crystal & space group & system & theory & remark & result \\
\hline
C2 N2 Ru3 Ti1 & I4/mmm & - & HSE12s & - & electronic DOS in a window of about ±0.2 eV centered on the Fermi energy 0.536 states/eV per atom \\
Al3 Gd1 Sn1 & I4mm & on the lattice of GdGaAl3 & PBEsol & - & electronic DOS in a window of about ±0.2 eV centered on the Fermi energy 0.536 states/eV per atom; spin polarization near the Fermi level -27.12 %; max. atomic spin moment ms 6.935 μ_B \\
Si2Te & Cmcm & at 4 GPa & r²SCAN+rVV10 & - & electronic DOS in a window of about ±0.2 eV centered on the Fermi energy 0.154 states/eV per atom \\
Cu3 S4 Zr1 & P-43m & on the lattice of TiCu3S4 & r2SCAN & doubtful: the average over energy may be far from the value at the Fermi level itself, and can even change the other way & electronic DOS in a window of about ±0.2 eV centered on the Fermi energy 0.946 states/eV per atom \\
C8 Y1 & P6/mmm & - & r2SCAN & - & electronic DOS in a window of about ±0.2 eV centered on the Fermi energy 0.168 states/eV per atom \\
Ru2 Y1 Zn3 & Cmmm & on the lattice of YZn3Co2 & EV93 & - & electronic DOS in a window of about ±0.2 eV centered on the Fermi energy 0.493 states/eV per atom \\
A15 Nb3Pt & Pm-3n & - & HSE06 & - & electronic DOS in a window of about ±0.2 eV centered on the Fermi energy 0.858 states/eV per atom \\
Sr2CuO4 & I4/mmm & at 16 GPa & optB86b-vdW & - & electronic DOS in a window of about ±0.2 eV centered on the Fermi energy 0.410 states/eV per atom \\
Mg2 Sc1 Sn1 & P4/mmm & - & HSE06 & - & electronic DOS in a window of about ±0.2 eV centered on the Fermi energy 0.293 states/eV per atom; mean Fermi velocity ⟨vF⟩ 8.022 10⁵ m/s \\
C4 Mo1 Si2 V1 & P3m1 & at 4 GPa & PBEsol+SOC & - & electronic DOS in a window of about ±0.2 eV centered on the Fermi energy 0.459 states/eV per atom \\
Fe2 Ni1 Pt5 & I4/mmm & -3.6% biaxial strain in the (001) plane, other dimensions held & r²SCAN+rVV10 & - & electronic DOS in a window of about ±0.2 eV centered on the Fermi energy 0.661 states/eV per atom; spin polarization near the Fermi level -42.19 %; max. atomic spin moment ms 3.409 μ_B; energy difference ΔE with respect to the unstrained lattice 70.04 meV atom⁻¹; ⟨σ∥⟩ (tension positive) -24.46 GPa \\
Lu1 Zr4 & I4/m & - & PBEsol & - & electronic DOS in a window of about ±0.2 eV centered on the Fermi energy 1.454 states/eV per atom; G_VRH 32.54 GPa; polycrystalline Young's modulus (Hill) 86.41 GPa; C11 118.8 GPa; C12 56.86 GPa; C13 73.36 GPa \\
Pt2Mo-type MoNi2 & Immm & - & r2SCAN & - & electronic DOS in a window of about ±0.2 eV centered on the Fermi energy 0.675 states/eV per atom; mean Fermi velocity ⟨vF⟩ 4.007 10⁵ m/s \\
Cu4 Ga1 Hf1 & F-43m & - & PBEsol & - & electronic DOS in a window of about ±0.2 eV centered on the Fermi energy 0.568 states/eV per atom; G_VRH 23.15 GPa; polycrystalline Young's modulus (Hill) 66.09 GPa; C11 155.4 GPa; C12 151.0 GPa; C44 66.83 GPa \\
Hg3 Mg1 Ni1 Rh1 & C2/m & - & r²SCAN+rVV10 & - & electronic DOS in a window of about ±0.2 eV centered on the Fermi energy 0.417 states/eV per atom \\
titanium monosilicide & P4/mmm & on the lattice of TiAl & PBEsol & - & electronic DOS in a window of about ±0.2 eV centered on the Fermi energy 0.556 states/eV per atom \\